DFT results

At the r2SCAN on r2SCAN+rVV10 geometries level, a freestanding ZrO$_{2}$ membrane with (101) faces and 6 cation layers, derived from the tetragonal P42/nmc polymorph (indexed on a 3.6 × 3.6 × 5.2 Å cell, 1×2 cell, bare, doped with 2 Al for Zr and 1 O vacancy per 91 Å² cell, dopants in the outermost cation layer) (remark: not checked against measurements) shows a ΔE$_{sol}$ vs. corundum and monoclinic ZrO$_{2}$ of 0.519 eV per Al and a change in E$_{vac}$(dopant side) − E$_{vac}$(far side) due to doping of 0.07 eV.